DFT-HSE06 run on ZnAu2F12 (space group C2/c) finished: computed least direct gap = 4.01 eV, computed band gap with spin-orbit coupling = 4.01 eV, computed least direct gap with spin-orbit coupling = 4.01 eV
r²SCAN+rVV10 run on C11H12ClNO3 (space group P-1) finished: field gradient Vzz (N) = -2.59 ×10²¹ V/m², field gradient's asymmetry (N) = 0.05, quadrupole coupling size (N) = 1.28 MHz, highest NQR line (N) = 0.975 MHz, field gradient Vzz (Cl) = 32.9 ×10²¹ V/m², field gradient's asymmetry (Cl) = 0.02
r²SCAN+rVV10 run on LaAgBi2 (space group P4/nmm) finished: formation energy = -0.70 eV per atom
DFT-HSE06 run on Na2PdTeO6 (space group P-31c) finished: computed least direct gap = 3.41 eV, computed band gap with spin-orbit coupling = 3.40 eV, computed least direct gap with spin-orbit coupling = 3.40 eV